First-principles data

Ge2BiSb3Te2Se6 (Cm) by DFT-PBEsol (remark: doubtful: the cell and its end members may not have kept one structure) → E_mix (ref. Ge₂BiSb₃Te₈ and Ge₂BiSb₃Se₈, both Cm) 6.745 meV per atom